Compound; System; Functional; Remark; Infrared intensity (per cell, field normal to the surface) [km/mol]
adsorbate-free Si(001)-(2x1); band of the Si-Cl stretch of Cl bonded to Si (one mode per cell) at the reacting site after the step SiH3Cl(g) → SiH2Cl* + H* (at the two atoms of one dimer (bare Si and bare Si)), lateral cell size 2.4 nm²; rev-vdW-DF2; "not checked against measurements; the product may have lower forms"; 4.3
amorphous SiO2 with 4.1 OH per nm²; "band of the Si-O stretch of OH bonded to Si (mixed with the bend of OH bonded to Si; motion of the slab's own bonds; the highest in wavenumber of 3 such; one mode per cell) at the reacting site after the step O-SiHCl2* + H2O → O-SiHCl(OH)* + HCl (earlier: SiHCl3 binds at O-H and loses Cl as HCl), 1.5 nm² cell"; DFT (PBEsol); "not checked against measurements; one small patch, and a learned potential made the glass; the product may have lower forms"; 11